crystal & space group & functional & remark & result & observed \\
\hline
permanganate of potash & Pnma, orthorhombic & r2SCAN+rVV10 & - & ΔH_f -1.59 eV/atom & formation enthalpy -837.2 kJ/mol (298.15 K) \\
ScTi3N5 & Cmc2_1, orthorhombic & r²SCAN & - & density 4.54 g/cm^3; ΔE vs. competing phases 49 meV/atom; cohesive energy E_c 6.43 eV/atom & - \\
Ta7Re3Au & I4mm, tetragonal & r²SCAN & - & density 17.92 g/cm^3; ΔE vs. competing phases 87 meV/atom; cohesive energy E_c 7.71 eV/atom; D(E_F) 0.55 per eV per atom & - \\
Ni2Au & Fd-3m & r²SCAN & the magnetic order is undecided & net spin moment 0.35 μ_B/atom & - \\